Ba3ZnNi2O6 [C2, no. 5] by OFR2 (remark: doubtful: it includes the strain energy of another functional's geometry) -> formation energy referenced to the P3121 phases of BaZnO2 and BaNiO2 10.78 meV atom⁻¹